Calculated properties

Zr hopping between interstitial positions in orthorhombic yttrium fluoride (q=+4) was studied in r2SCAN (remark: The lowest form's or the saddle's largest moves, in the smaller cell and then in HSE06, add up to over 0.8 Å, so HSE06's value is less sure), where its migration barrier E$_{m}$ in the [0 1 0] direction equals 1.48 eV and its upper bound for the barrier height of long-range 3-D migration equals 1.86 eV.
A neutral O-site vacancy in barium zinc pyrophosphate (BaZnP$_{2}$O$_{7}$) (space group P$\bar{1}$) (2i site at (0.22, 0.52, 0.75), O-rich conditions) was studied in r2SCAN, where its formation enthalpy equals 4.33 eV.
Within r²SCAN with HSE06 band edges, a Zn antisite on the Ba site in Ba$_{2}$ZnSi$_{2}$O$_{7}$ (space group C2/c) is found to have a no. of unpaired e⁻ (charge +1) of 1, a no. of unpaired e⁻ (charge 0) of 0.00, a no. of unpaired e⁻ (charge -1) of 1 and a no. of unpaired e⁻ (charge -2) of 0.00.
The (001) surface of Sc3Ni2Si4 (space group Pnma) (ending in Si (out of NiSi) over Sc, Ni, Sc, Sc, Si, Si, Si, Si, Sc, Sc, Ni, Sc, Si, NiSi, NiSi, Si, Sc, Ni, Sc, Sc, Si, Si, Si, Si, Sc, Sc, Ni, Sc, Si, NiSi and Ni (out of NiSi) and, on the other side, ending in Si over Ni (out of NiSi) and NiSi) was studied in r2SCAN, where its γ$_{avg}$ equals 1.88 J m⁻² and its average tensile surface stress (τ$_{11}$ + τ$_{22}$)/2 equals -0.4 N/m.